crystal	space group	method	theoretical energy gap [eV]
Hg4CdO5	Imm2	HSE06+D3	1.88
Sn₂InRbTe₆	No. 1	HSE	1.55
Ga₂CdSiSb₄	No. 121	HSE	0.71
IrTaBa₂Se₆	No. 58	GGA-PBEsol	0.22